1. InIrLa in P-62m, no. 189: r2SCAN reflectance (450 nm) 54 %, reflectance (550 nm) 54 %, reflectance (633 nm) 44 %, reflectance (650 nm) 45 %
2. AlTh2H4 in I4/mcm, no. 140: r2SCAN reflectance (450 nm) 52 %, reflectance (550 nm) 59 %, reflectance (633 nm) 59 %, reflectance (650 nm) 59 %
3. Ga4Cu5Sr2 in Fmmm, no. 69: r2SCAN reflectance (450 nm) 53 %, reflectance (550 nm) 59 %, reflectance (633 nm) 60 %, reflectance (650 nm) 61 %
4. ZnIr5Mg2B2 in P4/mbm, no. 127: r2SCAN reflectance (450 nm) 45 %, reflectance (550 nm) 40 %, reflectance (633 nm) 47 %, reflectance (650 nm) 50 %
5. NbTi4B6 in Cmmm, no. 65: r2SCAN reflectance (450 nm) 47 %, reflectance (550 nm) 50 %, reflectance (633 nm) 52 %, reflectance (650 nm) 52 %
6. LaLuNi2Si4 in Amm2: r2SCAN reflectance (450 nm) 46 %, reflectance (550 nm) 48 %, reflectance (633 nm) 50 %, reflectance (650 nm) 50 %
7. HfNbRh6 in P-6m2: r2SCAN reflectance (450 nm) 66 %, reflectance (550 nm) 61 %, reflectance (633 nm) 58 %, reflectance (650 nm) 58 %
8. Sc4Ni3Pt2 in C2/m: r2SCAN reflectance (450 nm) 48 %, reflectance (550 nm) 46 %, reflectance (633 nm) 48 %, reflectance (650 nm) 49 %